Calculated properties

Q: What does HSE12 give for the (110) surface plane of Pb$_{2}$SeTe (P2/m) (3.8 Å thin film)?
A: The electron affinity is 3.40 eV.

Task: estimate the DFT-PBEsol result for Cu$_{3}$AgNb$_{4}$O$_{12}$ (P1).
Answer: mean electron effective mass 1.04 electron masses

Q: What does DFT-HSE06 give for a (0001) film of Ge3N4 (about 8 Å thick, with Sb for the outermost N)?
A: The computed smallest direct gap is 1.344 eV.

Task: estimate the DFT-PBEsol result for the (110) surface of GaSn2Bi (I-42d) (9.1 Å film).
Answer: density of states within about 0.2 eV of the Fermi level 0.221 states/eV per atom

Q: What does rev-vdW-DF2 give for the (100) surface of ScV2 (I4/mmm) (7.9 Å film) (remark: doubtful: it includes the strain energy of another functional's geometry)?
A: The surface energy is 2.14 J/m².

Q: What does mTASK give for the (100) surface plane of monoclinic BaCoO₈Te₂ (#12) (8.5 Å thick film)?
A: The largest spin moment on one atom is 3.177 μB.

Task: estimate the DFT-r2SCAN result for the (110) surface of Y2RuNi (P4/mmm) (4.7 Å film).
Answer: work function 3.28 eV

Task: estimate the r²SCAN+D3(BJ) result for Bi$_{6}$Sb$_{6}$O$_{6}$AsS$_{11}$ (Cmm2).
Answer: lattice constant a 5.494 Å, lattice constant b 16.47 Å and lattice constant c 13.78 Å

Q: What does DFT-PBEsol give for the (10$\bar{1}$0) surface plane of Y$_{3}$IrNi$_{2}$Al$_{3}$ (P$\bar{6}$2m) (6.0 Å thin film)?
A: The work function is 2.98 eV.

Q: What does HISS+SOC give for the (010) surface of InGa3AlSb5 (Cm) (6.6 Å film)?
A: The computed band gap is 0.70 eV.

Task: estimate the r²SCAN+D3(BJ) result for $\mathrm{C_{Se}}$ in β-gallium monoselenide (P6$_{3}$/mmc) (1-in-16 replacement).
Answer: lattice constant a 3.733 Å, lattice constant c 15.83 Å, mean distance from the doped site to its 3 nearest neighbours 1.965 Å and change in volume per atom -2.867 %

Q: What does PET-MAD-S 1.6 (machine-learned potential) give for $\mathrm{V_{Mg}}$[0] in Mg$_{2}$Pd$_{9}$In (P4/mmm) (pure-element reservoirs, 24-atom supercell)?
A: The formation energy is 3.20 eV.

Q: What does DFT-PBEsol give for the (001) surface of IrBiP (P21/c) (5.9 Å film)?
A: The surface energy is 1.18 J/m².

Q: What does optPBE-vdW give for $\mathrm{Mg_{Al}}$[0] (12-fold site) in SrMg$_{7}$Al$_{5}$ (Cm) (26-atom supercell)?
A: The density of states within about 0.4 eV of the Fermi level is 0.391 states/eV per atom.

Task: estimate the PET-MAD-S 1.6 (machine-learned potential) result for Pd$_{8}$Au (C2/m).
Answer: volume 15.3 Å³ per atom

Q: What does r²SCAN+rVV10 give for Cs$_{2}$CoSiO$_{4}$ (Cmc2$_{1}$)?
A: The largest spin moment on one atom is 2.484 μB.

Q: What does DFT (LDA) give for Mn substituting for In in InGeI3 (Cmcm) (1 in 6) (remark: doubtful: the moment doesn't fit the electron count, so bands are partly filled on this k-mesh)?
A: The net spin moment of the cell is 4.726 μB and the largest spin moment on one atom is 4.415 μB.

Q: What does DFT-r2SCAN give for the (110) surface plane of Ga$_{2}$Al$_{3}$O$_{8}$ (C2/m) (14.5 Å thin film)?
A: The mean distance to the nearest neighbour is 1.827 Å, the distance between the film's outermost nuclei is 13.70 Å and the shortest distance between two atoms is 1.769 Å.

Task: estimate the DFT-HSE06 result for $\mathrm{V_{As}}$[0] (site 2 of 4) in CoPdAs$_{6}$ (C2/m) (32-atom supercell).
Answer: density of states within about 0.4 eV of the Fermi level 0.240 states/eV per atom

Task: estimate the DFT-HSE06 result for $\mathrm{V_{Nb}}$[0] (site 5 of 5) in Nb$_{12}$Al$_{3}$Sn (Pmmm) (pure-element reservoirs, 32-atom supercell) (remark: doubtful: it includes the strain energy of another functional's geometry).
Answer: formation energy 2.39 eV

Q: What does DD-RSH-CAM give for S substituting for O (site 1 of 2) in YLu2ScO6 (R3) (1 in 24)?
A: The computed widest gap near the Fermi level is 6.473 eV and the computed gap between filled and empty levels is 6.473 eV.

Q: What does DFT-r2SCAN give for Co substituting for Ni in Cu2NiAsS4 (I-42m) (1 in 4) (remark: doubtful)?
A: The density of states within about 0.4 eV of the Fermi level is 0.352 states/eV per atom, the spin polarisation near the Fermi level is -13.47 %, the net spin moment of the cell is 3.443 μB and the largest spin moment on one atom is 2.183 μB.

Q: What does DFT-HSE06 give for the (110) surface plane of Pd$_{3}$Se (Cmcm) (13.6 Å thin film)?
A: The density of states within about 0.2 eV of the Fermi level is 0.382 states/eV per atom.

Q: What does DFT-r2SCAN give for $\mathrm{V_{S}}$[0] (site 2 of 4) in Ag$_{2}$AlAsS$_{4}$ (P1) (32-atom supercell)?
A: The mean outward shift of the defect site's first shell of neighbours is -0.560 Å and the largest shift of a host atom is 1.091 Å.